Simulation summary

Q: What does r2SCAN give for NaLiHg2 (Fm-3m)?
A: The total magnetic moment per atom is 0.0 μB per atom.